Task: estimate the rev-vdW-DF2 result for solid Mg2(C8H11N2)2(tBu)2 (C8H11N2 has SMILES CC(C)N=Cc1ccc[n-]1) (molecular crystal, space group P-1, 1 formula unit per primitive cell).
Answer: mean bond length ⟨d(Mg–N)⟩ 2.170 Å, mean bond length ⟨d(Mg–C)⟩ 2.143 Å, average Mg-Mg separation across bridges 2.985 Å, shortest intermolecular H···H distance 2.27 Å, closest intermolecular C···H contact 2.86 Å and shortest intermolecular C···C distance 3.45 Å